First-principles data

formula  space group  system  functional  remark  result
tetragonal BaMgAg  I4/mmm  (100) facet, thickness t = 9.4 Å  LDA  doubtful: it includes the strain energy of another functional's geometry  γ_surf 0.64 J/m²
rhombohedral TaNb6Co6  R-3m  (10-11) facet, thickness t = 12.6 Å  GGA-PBEsol  -  electron work function 4.21 eV